Calculated properties

Compound, Symmetry, System, Theory, Remark, Defect formation enthalpy ΔHf [eV]
InZnSc6, "P4/mmm, tetragonal", "neutral missing In atom, 32-site supercell, all Δμ = 0 relative to the elemental phases", MACE-MPA-0 (machine-learned potential), -, 3.2
half-Heusler RuHfSb, -, "neutral missing Hf atom, 24-site supercell, all Δμ = 0 relative to the elemental phases", PBEsol, -, 2.9
NaHCN2, Pbcm, "neutral N-on-C antisite, 40-atom cell, from the pure elements", PBEsol, -, 2.1
TiWSiGe3, "C2, monoclinic", "neutral missing W atom, 36-site supercell, all Δμ = 0 relative to the elemental phases", r2SCAN+SOC, doubtful: it includes the strain energy of another functional's geometry, 1.3